First-principles data

TaPbS2 (No. 187) was studied in MS2 (remark: doubtful), where its mean density of states in a window of roughly ±0.4 eV centred on E_F equals 0.280 states/eV per atom.
potassium tantalum oxide (KTaO3) (No. 160) was studied in DFT-PBE, where its highest phonon frequency at q = 0 for the cell used in the calculation equals 887.4 cm-1.